DFT results

| Compound | Symmetry | System | Theory | E_f [eV atom⁻¹] | expt. |
|---|---|---|---|---|---|
| (HI)(I₂) | P2₁/c, No. 14 | - | r²SCAN+rVV10 | 0.03 | - |
| WTeSe | C2/m | - | r²SCAN+rVV10 | -0.35 | - |
| Ti₂FeRu₃Rh₂B₂ | P2/m, No. 10 | - | r2SCAN meta-GGA | -0.60 | - |
| YAlTe₃ | Ama2, No. 40 | - | r²SCAN+rVV10 | -1.07 | - |
| NH4MgPO4·H2O | Pc | no spin | r²SCAN+U+rVV10 | -1.63 | - |
| Tb₃Rh₂Cd₃ | P6̄2m, No. 189 | - | r2SCAN meta-GGA | -0.63 | - |
| CaHfO₃ | R3c, No. 161 | - | r²SCAN0 | -3.68 | CaHfO3 (Pnma): formation enthalpy = -433 kcal/mol (298 K) |
| ordered CdTe₀.₅Se₀.₅ | P4̄m2, No. 115 | - | r²SCAN+rVV10 | -0.61 | - |
| Ca₃LaCr₂Ti₂O₁₂ | Pm, No. 6 | - | r²SCAN+U | -3.18 | - |
| MnCoAs | Pnma, No. 62 | - | r2SCAN meta-GGA | -0.29 | - |
| Fe₂Co₂Ge | R3̄m, No. 166 | - | r2SCAN meta-GGA | -0.13 | - |
| ErOI | P4/nmm, No. 129 | - | r²SCAN+rVV10 | -3.07 | - |
| V₅Si₃B | P6₃/mcm, No. 193 | - | r2SCAN meta-GGA | -0.68 | - |
| BaNi₄O₈ | R3̄m, No. 166 | - | HSE06 hybrid DFT | -1.25 | - |
| Mg₂HgTe₃ | Cc, No. 9 | - | HSE06 hybrid DFT | -0.78 | - |
| RhSn₃ | Cmce, No. 64 | - | r2SCAN meta-GGA | -0.27 | - |